bixbyite In2O3 (Ia-3), Hf on In's site next to interstitial F, charge 0, on the In site with 6 O at 2.13 to 2.23 Å, atom: F with 1 Hf at 2.10 Å, 2 In at 2.21 to 2.27 Å and 6 O at 2.35 to 2.69 Å, part of the defect; HSE06 ΔSCF on r2SCAN geometries (remark: such values missed their lab check, which had only other elements); F 1s binding energy minus that of fluorine substituting for oxygen in charge state +1: -1.24 eV
formation of solid Mo5Si3 via 5 Mo(C6H6)2(g) + 3 SiH4(g) → Mo5Si3(s) + 10 C6H6(g) + 6 H2(g); CCSD(T) with measured sublimation enthalpies and rev-vdW-DF2's formation energy of the solid; enthalpy of reaction at 298 K: -12.12 eV
clean, distorted cubic TaN(100) surface, Al atom (bonded to O and 2 C, and to N of the surface) of intact adsorbed AlMe2(OiPr), surface concentration Γ = 0.65 nm⁻²; RPBE ΔSCF on r2SCAN+rVV10 geometries (remark: its lab check passed, but had no case like this; the thin slab distorts; the surface is metastable, as it has a lower form; the slab is probably too thin, so it may be 0.4 eV off; its calibration, in a metal, may not carry over); binding energy of the Al 2p3/2 photoemission line (zero at the Fermi level, calibrated using one measured line): 74.06 eV
interstitial O near the interface of Al2O3 on Si(001), 1.9 Å into the Si from interface 2, the lower (001) face of Si against Al2O3, bonded to 2 Si at charge 0, bonded to 2 Si at charge -2; TASK (remark: one site in one model; includes a wider rearrangement of the stack; its rebonding leaves an atom further out short of a bond; not converged with the cell's size; its depth differs with its charge; the same calculation in HSE06 missed its lab check); trap energy ET − EV for the 0/-2 transition, referenced to the Si valence band: 0.81 eV
β-Si3N4 (P63/m), Sr on Si's site, charge -2, Sr relaxed off the site, like an interstitial beside a vacancy; PBEsol (remark: its small supercell probably lowers the symmetry); d(Sr–N) for the 5th closest N atom among the neighbours of Sr and of its initial site: 4.05 Å; stretching constant k(Sr–N) for the 5th nearest N among atoms neighboring Sr or its starting site: -0.3 eV/Å²
ordered AlSb0.125As0.875 (No. 216), Na at the Al position, ordered alloy, 16e site, CN = 4 (As), mean bond 2.48 Å; r2SCAN; unpaired-electron count n_unp at a net charge of -1: 1; unpaired-electron count n_unp at a net charge of -2: 0.0
amorphous Si2N2O with 1.7 NH2, 3.4 OH and 3.4 NH per nm², etch step (*O)2Si(OH)2 + H2O(g) → (*O)Si(OH)3 + *OH (H2O breaking the Si-O back bond; once the site has reacted with 1 H2O), at the Si that starts bonded to O at 1.60, O at 1.63, O at 1.63 and O at 1.63 Å, whose 1.60 Å bond breaks, 1.18 nm² cell; r2SCAN+rVV10 (remark: one patch of a glass that a learned potential made; one site of one small amorphous model; the surface is metastable, as it has a lower form); Si-O distance at the transition state (a bond that the reaction forms): 1.86 Å; O-H distance at the transition state (a bond that the reaction forms): 1.15 Å; oxygen–hydrogen separation in the transition state for the bond that breaks: 1.25 Å; silicon–oxygen separation in the transition state for the bond that breaks: 1.88 Å; lower limit on the imaginary-mode frequency νi at the saddle point: 668 cm-1
thermal-mode ALD Ru on Ru(0001) (precursor: RuH2(PF3)4, co-reactant: HCHO), doses: 10 Pa for 2 s then 100 Pa for 10 s, with 5 s purges; a mean-field microkinetic model on r2SCAN+rVV10//rev-vdW-DF2 (worse than guessing on published processes) (remark: this model missed its lab check; unlimited, CVD-like growth from an endless supply of gas, with solid C favoured); net Ru atom uptake per ALD cycle at 100 °C: 0.21 atoms/nm²